Computed values

When YFe6Sn6 intermetallic [Immm, No. 71] is calculated with DFT (r2SCAN), the average net Bader charge per Y atom is 1.53 e, the average net Bader charge per Fe atom is 0.01 e and the average net Bader charge per Sn atom is -0.26 e.
We ran DFT (r2SCAN) on Au8Zn [I4/mmm] and found that its average net Bader charge per Au atom is -0.09 e and its average net Bader charge per Zn atom is 0.73 e.
When LiSbPo2 [C2/c, No. 15] is calculated with r²SCAN+rVV10, the average net Bader charge per Li atom is 0.89 e, the average net Bader charge per Sb atom is 0.34 e and the average net Bader charge per Po atom is -0.62 e.
When FeCoAl12 intermetallic [Amm2, No. 38] is calculated with DFT (r2SCAN), the average net Bader charge per Fe atom is -4.74 e, the average net Bader charge per Co atom is -4.52 e and the average net Bader charge per Al atom is 0.77 e.
When Mg8Ru intermetallic [I4/mmm, No. 139] is calculated with DFT (r2SCAN), the average net Bader charge per Ru atom is -5.90 e.
When the barium calcium gallium phosphide Ba2CaGa2P4 [C2/m, No. 12] is calculated with r²SCAN+rVV10, the average net Bader charge per Ba atom is 1.35 e, the average net Bader charge per Ca atom is 1.43 e, the average net Bader charge per Ga atom is 0.77 e and the average net Bader charge per P atom is -1.41 e.
We ran DFT (r2SCAN) on the lanthanum iridium platinum germanide La3Ir2Pt2Ge4 [Immm, No. 71] and found that its average net Bader charge per La atom is 1.64 e, its average net Bader charge per Ir atom is -0.88 e, its average net Bader charge per Pt atom is -1.32 e and its average net Bader charge per Ge atom is -0.13 e.
When Bi2Si3O9 [P6_3/m, No. 176] is calculated with DFT (r2SCAN), the average net Bader charge per Bi atom is 2.08 e, the average net Bader charge per Si atom is 3.33 e and the average net Bader charge per O atom is -1.57 e.
When Sc3NiCu2Al3 intermetallic [P-62m, No. 189] is calculated with DFT (r2SCAN), the average net Bader charge per Sc atom is 1.53 e, the average net Bader charge per Ni atom is -2.98 e, the average net Bader charge per Cu atom is -1.91 e and the average net Bader charge per Al atom is 0.73 e.
We ran r²SCAN+U on Ca2FeO4 [I41/acd] and found that its average net Bader charge per Ca atom is 1.59 e, its average net Bader charge per Fe atom is 1.96 e and its average net Bader charge per O atom is -1.29 e.
We ran DFT (r2SCAN) on Nb2O9P2 [Cmce, No. 64] and found that its average net Bader charge per Nb atom is 2.60 e, its average net Bader charge per P atom is 3.90 e and its average net Bader charge per O atom is -1.44 e.
We ran r²SCAN+rVV10 on the calcium tin selenide Ca4SnSe5 [C2/m, No. 12] and found that its average net Bader charge per Ca atom is 1.50 e, its average net Bader charge per Sn atom is 0.97 e and its average net Bader charge per Se atom is -1.39 e.